Computed values

Ti₄NbMo₃N₄ (I4mm) / HSEsol (remark: doubtful: the cells may differ in a second way, such as a distortion that only some of them made, so their differences needn't come from the stated change) / excess enthalpy over a mechanical mixture of P4/nmm TiMoN and P4/nmm TiNbN: 29.67 meV/atom